DFT results

MnCuF6 in No. 148 | DFT-LDA (remark: not the ground state; doubtful: the cell isn't fully relaxed) | DOS near EF (about ±0.2 eV): 0.702 states/eV per atom | spin polarisation in the vicinity of the Fermi level: -35.45 % | highest spin moment of any atom: 2.554 μ_B
Mn2FeNi in No. 25 | DFT-LDA | DOS near EF (about ±0.2 eV): 1.134 states/eV per atom | average Fermi velocity: 2.278 10⁵ m/s | shear modulus (VRH average): 156.6 GPa | Hill-averaged Young's modulus: 404.3 GPa | Poisson's ratio from the Hill-averaged bulk and shear moduli: 0.291 | longitudinal acoustic velocity (polycrystalline average): 7.506 km/s